DFT results

- (0001)-oriented hexagonal La₂O₃ with a hydroxyl-terminated surface carrying 10.0 OH sites per nm², reaction [C6H5N]H* + Hf(NMe2)4 → [C6H5N]Hf(NMe2)3* + HNMe2 (Hf(NMe2)4 = tetrakis(dimethylamido)hafnium) at a full inhibitor layer of aniline (bound by aniline + OH* → C6H6N* + H2O; 3.3 per nm²), less one molecule per cell,, 1.20 nm² surface unit cell, gas-phase pressure of 10 Pa: transition-state theory on r2SCAN+rVV10 (remark: not checked against measurements; the slab has a lower form; the surface has many forms, and lower ones may exist; with estimated vibrations) log10(r_net / s⁻¹) per site at 150 °C, competing reactions neglected -7.5, log10(r_net / s⁻¹) per site at 250 °C, competing reactions neglected -7.4, log10(r_net / s⁻¹) per site at 350 °C, competing reactions neglected -7.3
- bare Cu(110), reaction MoO2Cl2 → MoO2Cl* + Cl* at a full inhibitor layer of butanethiol (bound by BuSH → C4H9S* + ½ H2; 5.6 per nm²), 1.08 nm² cell: r2SCAN+rVV10 (remark: not checked against measurements; the inhibitors move aside, over an unknown barrier) reaction energy before product desorption, relative to the separated reactants -0.73 eV
- Si(100)-(2×1), with one H on each dimer atom, carrying the product of RuO4 → RuO3* + O* (with further changes of bonds, opening one of the surface's Si-Si bonds, with one of its O inserted into a bond of the surface), reaction RuO(μ-O)2* + H2 → RuH(OH)(μ-O)2*, supercell area of 1.18 nm²: r2SCAN+rVV10 (remark: other bonds change too; the precursor's own reaction is doubtful; the reference surface relaxed to a lower form; the surface rearranged as it relaxed) H-O distance of the bond formed in the reaction, in the product geometry 0.96 Å, Ru-H distance of the bond formed in the reaction, in the product geometry 1.60 Å
- a-HfO₂ with an OH site density of 6.7 sites/nm², HfCl4 adsorbed on a full inhibitor layer of pivalic acid (bound by tBuCOOH + OH* → C5H9O2* + H2O; 3.3 per nm²), less one molecule per cell,, supercell area of 1.19 nm²: r2SCAN+rVV10 (remark: not checked against measurements; includes a rearrangement of the surface; one patch of a glass that a learned potential made) energy change on adsorption of the intact molecule (negative if bound) -1.94 eV
- bare ruthenium(0001), reaction [C5HF6O2]* + Ru(tmm)(CO)3 → [C5HF6O2]Ru(tmm)(CO)2* + CO (Ru(tmm)(CO)3 = tricarbonyl(trimethylenemethane)ruthenium) at a full inhibitor layer of hexafluoroacetylacetone (enol) (bound by Hhfac → C5HO2F6* + ½ H2; 2.5 per nm²), 1.57 nm² surface unit cell, gas-phase pressure of 10 Pa: transition-state theory on optB88-vdW//r2SCAN+rVV10 (remark: not checked against measurements; from a constrained structure, not a true saddle; with estimated vibrations) base-10 logarithm of the unimolecular rate constant from the adsorbed state in s⁻¹ at 250 °C -12.5
- bare W(110), tricarbonyl(cycloheptatriene)molybdenum adsorbed on a full inhibitor layer of pyridine (bound by pyridine → C5H4N* + ½ H2; 4.7 per nm²), 1.48 nm² cell: r2SCAN+rVV10 (remark: not checked against measurements) energy change on adsorption of the intact molecule (negative if bound) -0.62 eV
- TiN (100), bare, reaction Ir(acac)3 → IrC5H7O2* + C5H7O2* + C5H7O2* (in which further bonds part too; Ir(acac)3 = tris(acetylacetonato)iridium), 1.78 nm² surface unit cell, gas-phase pressure of 10 Pa: transition-state theory on optB88-vdW//r2SCAN+rVV10 (remark: r2SCAN+rVV10 missed its lab check on sticking probabilities; a structure isn't fully relaxed; other bonds change too; the adsorbed molecule has a nearly broken bond) log10(r_net / s⁻¹) per site at 150 °C, competing reactions neglected 4.1, log10(r_net / s⁻¹) per site at 250 °C, competing reactions neglected 4.0, log10(r_net / s⁻¹) per site at 350 °C, competing reactions neglected 4.0, log10(r_net / s⁻¹) per site at 450 °C, competing reactions neglected 3.9
- bare CoSi2(111), ending in a Si-Co-Si trilayer, reaction MoCl5 → MoCl4* + Cl*, 1.10 nm² cell: RPBE//r2SCAN+rVV10 (remark: r2SCAN+rVV10 missed its lab check on barriers) ΔE‡ relative to the separated reactants -0.75 eV
- bare C54 TiSi₂(001) surface, reaction [C5H4N]* + HfCl4 → Cl* + [C5H4N]HfCl3* at a full inhibitor layer of pyridine (bound by pyridine → C5H4N* + H*; 3.8 per nm²), less one molecule per cell,, 1.57 nm² surface unit cell, gas-phase pressure of 10 Pa: transition-state theory on optB88-vdW//r2SCAN+rVV10 (remark: not checked against measurements; a lower path may exist; from a constrained structure, not a true saddle; the slab has a lower form; the top may be a constrained point on the way into the layer; with estimated vibrations) base-10 logarithm of the unimolecular rate constant from the adsorbed state in s⁻¹ at 250 °C -5.5
- amorphous MoO₃ (a proxy for native Mo oxide) versus amorphous SiO₂ at OH coverages of 4.1 and 4.1 nm⁻² respectively, initial uptake of dimethylbis(methylcyclopentadienyl)hafnium with no inhibitor, P_prec = 10 Pa: transition-state theory on rev-vdW-DF2//r2SCAN+rVV10 (no better than guessing on published processes) (remark: this method missed its lab check on sticking probabilities; first steps on ideal surfaces, not a film's selectivity; one patch of a glass that a learned potential made; the slab has a lower form; this approach missed its lab check on selectivity; uptake on oxidised Mo is rough) log10 of the uptake rate ratio, surface-oxidized Mo versus SiO₂, 150 °C 0.0, log10 of the uptake rate ratio, surface-oxidized Mo versus SiO₂, 250 °C 0.1, log10 of the uptake rate ratio, surface-oxidized Mo versus SiO₂, 350 °C 0.2
- a-SiO₂ with an OH site density of 4.1 sites/nm², reaction O-H* + RuCpEt(CO)2 → O-Ru(C5H5)(CO)2* + C2H6 (RuCpEt(CO)2 = dicarbonyl(cyclopentadienyl)(ethyl)ruthenium) at a full inhibitor layer of bis(dimethylamino)dimethylsilane (bound by SiMe2(NMe2)2 + H* → SiC4H12N* + C2H7N; 2.1 per nm²), less one molecule per cell,, 1.45 nm² surface unit cell, gas-phase pressure of 10 Pa: transition-state theory on rev-vdW-DF2//r2SCAN+rVV10 (remark: not checked against measurements; one patch of a glass that a learned potential made; the reference layer relaxed to a lower form; the slab has a lower form; with estimated vibrations) Arrhenius activation energy referenced to the adsorbed state at 250 °C 1.82 eV, base-10 logarithm of the unimolecular rate constant from the adsorbed state in s⁻¹ at 250 °C -4.7, decadic logarithm of the reverse reaction rate constant, k in s⁻¹, at 250 °C -4.2, Arrhenius-form activation energy for release of the gaseous product from the surface at 250 °C 0.12 eV, log10 of the desorption rate constant of the gaseous product in s⁻¹ at 250 °C 12.8, log10 of the reactive sticking probability at 250 °C -16.8
- amorphous TiO₂ at an OH density of 4.1 per nm² on which Ru(cymene)(chd) has bound as O-Ru(cymene)(chd·H)* by taking H from a surface O-H*, reaction Ru(cymene)(chd·H)* + H2 → RuH(cymene)(chd·H)* + H* (with that H on an atom that held the fragment, and then RuC16H24 leaves to the gas), 1.46 nm² surface unit cell, gas-phase pressure of 10 Pa: transition-state theory on optB88-vdW//r2SCAN+rVV10 (remark: not checked against measurements; a lower path may exist; an upper limit; one patch of a glass that a learned potential made) log10(r_net / s⁻¹) per site at 150 °C, competing reactions neglected -13.0, log10(r_net / s⁻¹) per site at 250 °C, competing reactions neglected -9.1, log10(r_net / s⁻¹) per site at 350 °C, competing reactions neglected -6.3, log10(r_net / s⁻¹) per site at 450 °C, competing reactions neglected -4.6